{"formula": "LaAuGaAl2", "case": "(100) film, about 9 Å thick ({100} on the underlying tetragonal axes), with Sn for the outermost Al", "xc": "r2SCAN meta-GGA", "work function Φ [eV]": 4.08}
{"formula": "monoclinic NiVO4", "sg": "C2/c", "case": "(110) slab, 13.6 Å thick film", "xc": "HSE06 hybrid DFT", "remark": "doubtful: the run may have ended in a false, metastable or unconverged electronic or spin state", "work function Φ [eV]": 8.25}
{"formula": "CrRh2", "case": "(010) film, about 14 Å thick ({10-10} on the underlying hexagonal axes)", "xc": "BLYP", "work function Φ [eV]": 4.45}
{"formula": "monoclinic Ti8Ir2Ga", "sg": "C2/m", "case": "(110) slab, 12.3 Å thick film", "xc": "HSE06 hybrid DFT", "work function Φ [eV]": 3.42}